- KIn2CP (P4mm), -0.75% biaxial strain in the (110) plane: LAK (remark: doubtful: the gap is so narrow that the bands may be crossed or inverted) theoretical band gap 0.11 eV
- Ta2O5 (Pbam), +2.4% biaxial strain in the (010) plane: DFT-PBE (remark: doubtful) harmonic mean of the directional hole effective masses 4.983 m0
- Ge3Sn (P-4m2): DFT-PBEsol density of states within about 0.2 eV of the Fermi energy 0.071 states/eV per atom
- BaNbMnSb2 (I-4m2): DFT-PBE (remark: doubtful: it includes the strain energy of another functional's geometry) enthalpy of formation -0.33 eV atom⁻¹
- Ni3Ag3Al2 (Pmm2), +2% biaxial strain in the (001) plane, other dimensions held: DFT-PBE density of states within about 0.2 eV of the Fermi energy 0.601 states/eV per atom, elastic strain energy 9.465 meV atom⁻¹, mean in-plane stress σ∥ (positive = tensile) 5.154 GPa
- Be3Cd2Zn2Te7 (R3m): MACE-MPA-0+D3(BJ) (machine-learned potential) (remark: without LO-TO splitting) highest-frequency Γ mode without LO–TO splitting 492 1/cm
- SnGeSi2O8 (Pmmm), +1.5% uniaxial strain along [010], other dimensions held: revPBE+D3(BJ) harmonic mean of the directional hole effective masses 1.495 m0
- TaAgAl2 (I4/mmm): PET-OMat-S (machine-learned potential) stiffness matrix element C44 34.94 GPa, Poisson's ratio (Voigt–Reuss–Hill average) 0.339, longitudinal sound velocity vl (polycrystalline) 4.619 km/s, shear sound speed (polycrystalline) 2.281 km/s, ΘD (elastic) 297.6 K
- CaCo2PAs (I4mm): DFT-PBEsol magnetic moment per atom 0.22 Bohr magnetons per atom
- ZrN (P63/mmc), +1% uniaxial strain along [0001]: rev-vdW-DF2 lowest Γ-point phonon frequency excluding acoustic modes (imaginary reported as negative) 172.6 1/cm
- CdZnS2 (Cm), -0.5% uniaxial strain along [001]: MACE-MPA-0 (machine-learned potential) atomic volume 23.0 Å³/atom
- TiO2 (P6222), -1.5% biaxial strain in the (11-20) plane: mBJ theoretical direct gap Eg,dir 4.466 eV; vs experiment: unstrained TiO2 (anatase, I41/amd): smallest direct gap = 3.5 eV